Simulation summary

According to rev-vdW-DF2, an adsorbed chlorine atom on freestanding single-layer WS2 (2H phase) under a biaxial tensile strain of 4% (remark: not checked against measurements) has a formation energy of the neutral defect relative to gas-phase Cl2 of 0.44 eV.